First-principles data

Compound & Symmetry & Case & Method & Remark & Isotropic ⁹¹Zr HFCC [MHz] \\
\hline
monoclinic zirconia & P2_1/c & Hf-F pair (Hf_Zr–F_O), charge 0, spin 1/2, on the O site with 3 Zr at a mean 2.09 Å, about C1 symmetry, nucleus: Zr with 7 O at 2.09 to 2.28 Å, 3.37 Å from the atom with the most spin & DFT-HSE06 & hardly checked against measurements for such a metal; much of the isotropic part may be the PAW potential's error; the isotropic part is numerically unsure by about 3 MHz; the orbital term is left out, and may be large; the isotropic part lacks core polarization & 20.9 \\
HfZrO4 & Pc & W on Hf's site next to a vacancy of O, polar orthorhombic phase, Hf and Zr in alternate (001) planes, charge 0, spin 1, on the O site with 2 Hf and 2 Zr at a mean 2.19 Å, about C1 symmetry, nucleus: Zr with 6 O at 2.07 to 2.21 Å, 3.33 Å from the atom with the most spin & r2SCAN on HSE06 geometries & hardly checked against measurements for such a metal; the isotropic part is numerically unsure by about 3 MHz; the isotropic part lacks core polarization; in a test radical the isotropic part was over 25% off the all-electron value & 13.0 \\
tetragonal zirconium silicate & I4_1/amd & H-La pair (H_i–La_Zr), charge +1, spin 1/2, about C1 symmetry, nucleus: Zr with 8 O at 2.06 to 2.30 Å, 2.22 Å from the atom with the most spin & DD-PBE0 on HSE06 geometries & this charge is never the stable one; the isotropic part is numerically unsure by about 3 MHz; the isotropic part lacks core polarization & 10.1 \\